Simulation summary

TASK run on N on O's site with added H near the interface of amorphous SiO2 on amorphous InGaZnO4 (model 2), 3.5 Å into the amorphous InGaZnO4 from interface 2 (remark: one site in one model; one charge is only metastable; the glass itself may hold the carrier; the passivant doesn't stay bonded at the defect; includes a wider rearrangement of the stack; the same calculation in HSE06 missed its lab check) finished: transition level above valence band of amorphous InGaZnO4 (+2/+1) = -0.77 eV
HSE06 hybrid DFT run on In_Hf defect near the interface between amorphous HfO2 and the amorphous InGaZnO4 beneath it, 0.4 Å into the amorphous HfO2 from interface 1, at a site bonded to 6 O (remark: one site in one model; a metastable level; includes a wider rearrangement of the stack; involves a charge at which the stack's own anions bond to each other; not converged with the cell's size; this method missed its lab check) finished: transition level above valence band of amorphous InGaZnO4 (+1/0) = 1.98 eV, transition level below conduction band of amorphous InGaZnO4 (+1/0) = 0.64 eV, transition level above valence band of amorphous HfO2 (+1/0) = 1.71 eV, transition level below conduction band of amorphous HfO2 (+1/0) = 3.85 eV
HISS run on N_O defect near the interface between amorphous Al2O3 and the amorphous InGaZnO4 beneath it, 6.5 Å into the amorphous InGaZnO4 from interface 1 (remark: one site in one model; a metastable level in HSE06; includes a wider rearrangement of the stack; its depth differs with its charge; the same calculation in HSE06 missed its lab check) finished: transition level above valence band of amorphous InGaZnO4 (+4/+3) = 2.01 eV